CuPt-ordered Ga2PAs, (11-20)-oriented surface, thickness t = 3.9 Å by SevenNet-0 (machine-learned potential) -> surface energy 0.50 J/m2
TaNb11 [Immm, #71], (001)-oriented surface, thickness t = 14.8 Å by DFT (PBEsol) -> surface energy 2.60 J/m2
AlBAs2 [P-4m2, #115], (100)-oriented surface, thickness t = 12.8 Å by DFT (PBEsol) -> surface energy 0.84 J/m2
Fr5HF4 [I4/m, #87], (001)-oriented surface, thickness t = 12.3 Å by DFT (PBEsol) -> surface energy 0.11 J/m2
YIrPtSi2 [P4/nmm, #129], (100)-oriented surface, thickness t = 10.2 Å by HSE12 (remark: doubtful: it includes the strain energy of another functional's geometry) -> surface energy 1.94 J/m2
Sr6RhSb2 [P-62m, #189], (10-10)-oriented surface, thickness t = 15.0 Å by r2SCAN+SOC (remark: doubtful: it includes the strain energy of another functional's geometry) -> surface energy 0.41 J/m2
IrCo2NiGa4 [R-3m, #166], (11-20)-oriented surface, thickness t = 10.3 Å by DFT (PBEsol) -> surface energy 1.41 J/m2
Li5CuO4 [P-1], (100) surface, 6.6 Å film by hybrid DFT (HSE06) -> surface energy 0.57 J/m2